Calculated properties

## Sc4NbV3Si4 (space group I-42m, tetragonal)
PBEsol+SOC results
remark: doubtful: it includes the strain energy of another functional's geometry
energy relative to the composition-weighted average of ScNbSi and ScVSi in their P4/nmm forms: 7.282 meV/atom